[r2SCAN+rVV10] rhombohedral In3NbSn (R-3m): shear modulus = 51 GPa, Young's modulus = 123 GPa
[r2SCAN+U] Mn3O5 (P-1): shear modulus = 66 GPa, Young's modulus = 175 GPa
[r2SCAN+U] ilmenite-type manganese titanate: shear modulus = 69 GPa, Young's modulus = 183 GPa
[r²SCAN] YCu2 (P6/mmm): shear modulus = 20.6 GPa, Young's modulus = 57.2 GPa